Computed values

[RPBE on rescaled rev-vdW-DF2 geometries] Pt in place of one Si atom in the top plane of the Si-terminated NbSi2(10-12) surface (remark: the same calculation in rev-vdW-DF2 missed its lab check on pure metals): substitutional energy of Pt at the Si site (μ_Pt and μ_Si from the pure solids) = 0.59 eV, segregation energy E_seg with respect to the same type of site at a depth of 4.1 Å (negative if this site is favoured) = -0.47 eV